{"compound": "Y5Zr3N8", "space_group": "R-3m", "system": "neutral Zr vacancy, 32-atom cell, from the pure elements", "method": "GGA-PBEsol", "defect formation energy [eV]": 6.1}
{"compound": "NbPd14Ag", "space_group": "P4/mmm", "system": "neutral Pd vacancy defect (site 3 of 5), 32-atom simulation cell", "method": "r²SCAN", "mean radial displacement of the defect's first coordination shell (positive outward) [Å]": -0.028, "maximum atomic displacement in the host lattice [Å]": 0.036}
{"compound": "YInSe3 (11-20) surface", "space_group": "R3c", "system": "film thickness 10.6 Å", "method": "HSE", "calculated VBM–CBM gap [eV]": 2.0}
{"compound": "Ni3Ge2", "space_group": "R-3m", "system": "(0001) surface, 18.3 Å film", "method": "HSE", "WF [eV]": 4.7}
{"compound": "Ir2RhAl3", "space_group": "P4/mmm", "method": "HISS", "average DOS within approximately ±0.4 eV of the Fermi level [states/eV per atom]": 0.176}
{"compound": "TiMoB4", "space_group": "P6/mmm", "system": "substitutional O on the B site, 1-in-16 replacement", "method": "r²SCAN+rVV10", "ΔE_sub [eV]": 1.0}
{"compound": "Ba3In2O4S2 (1 0 1) surface", "space_group": "I4/mmm", "system": "film thickness 4.2 Å", "method": "HISS", "calculated smallest direct gap [eV]": 2.539}
{"compound": "SrMgPdSi2", "space_group": "I-4m2", "method": "r²SCAN", "lattice parameter along the a axis [Å]": 4.274, "lattice constant c [Å]": 10.83}
{"compound": "Ru6Pt", "space_group": "C2/m", "system": "neutral Pt vacancy defect, 35-atom simulation cell", "method": "HSE", "average DOS within approximately ±0.4 eV of the Fermi level [states/eV per atom]": 0.823}
{"compound": "Ti6O7", "space_group": "C2/m", "system": "substitutional N on the O site (site 3 of 4), 1-in-14 replacement", "method": "r²SCAN+D3(BJ)-ATM", "ΔE_sub [eV]": 2.8}
{"compound": "ThCr2Si2-type ErFe2Ge2 (1 0 0) surface", "space_group": "I4/mmm", "system": "film thickness 5.9 Å", "method": "GGA-PBEsol", "remark": "doubtful", "average DOS within approximately ±0.2 eV of the Fermi level [states/eV per atom]": 2.045, "spin polarization near the Fermi level [%]": 19.76, "largest on-site spin moment [Bohr magnetons]": 2.534}
{"compound": "HfTi2N2 (0 1 0) surface", "space_group": "Immm", "system": "film thickness 8.2 Å", "method": "GGA-PBEsol", "surface formation energy [J/m^2]": 2.0}
{"compound": "WIr3Co2", "system": "(110) film, about 8 Å thick (on the ordered crystal's own axes), with Ru for the outermost Co", "method": "HSE", "magnetization M [μ_B/atom]": 0.7}
{"compound": "Si3CGe2", "space_group": "P3m1", "system": "substitutional Sn on the Ge site (site 1 of 2), 1-in-8 replacement", "method": "r²SCAN+rVV10", "average DOS within approximately ±0.4 eV of the Fermi level [states/eV per atom]": 0.127}
{"compound": "Hf2WGa2 (1 0 0) surface", "space_group": "P4/mbm", "system": "film thickness 13.8 Å", "method": "r²SCAN", "average DOS within approximately ±0.2 eV of the Fermi level [states/eV per atom]": 0.776}
{"compound": "MgTi2Nb", "space_group": "P4/mmm", "system": "Zr substituting for Ti, 1 in 16", "method": "GGA-PBEsol", "ΔE_sub [eV]": 0.0}
{"compound": "WPtCu", "space_group": "P4/nmm", "system": "neutral H in an interstitial position, 54-atom host supercell, chemical potentials taken from the elemental phases", "method": "GGA-PBEsol", "defect formation energy [eV]": 0.1}
{"compound": "CsInBr3", "space_group": "R-3", "system": "(10-10) surface, 7.0 Å film", "method": "MACE-MPA-0 (machine-learned potential)", "surface formation energy [J/m^2]": 0.1}
{"compound": "TiCoNi2", "space_group": "P4/mmm", "system": "substitutional Ir on the Co site, 1-in-8 replacement", "method": "r²SCAN", "ΔE_sub [eV]": -0.9}
{"compound": "Sc2FeSi2 (0 1 0) surface", "space_group": "C2/m", "system": "film thickness 5.9 Å", "method": "PBEsol+DMFT", "largest screened d-shell local moment in the paramagnetic phase [Bohr magnetons]": 1.640, "maximum equal-time d-shell moment [Bohr magnetons]": 2.198}
{"compound": "Au8AgZn6", "system": "slab model of the (0001) surface, slab thickness of about 11 Å, indexed in the ordered cell, Au atoms nearest the surface replaced with Cu", "method": "r²SCAN", "remark": "doubtful", "average DOS within approximately ±0.2 eV of the Fermi level [states/eV per atom]": 0.292}
{"compound": "Mg4HfAg5 (1 0 1) surface", "space_group": "P4/mmm", "system": "film thickness 9.4 Å", "method": "GGA-PBEsol", "average DOS within approximately ±0.2 eV of the Fermi level [states/eV per atom]": 0.511}
{"compound": "2H delafossite silver aluminate", "system": "substitutional Fe on the Al site, 1-in-8 replacement", "method": "GGA-PBEsol", "ΔE_sub [eV]": 5.2}
{"compound": "A15 Mo3Sn", "space_group": "Pm-3n", "system": "Pb substituting for Sn, 1 in 8", "method": "GGA-PBEsol", "ΔE_sub [eV]": 1.5}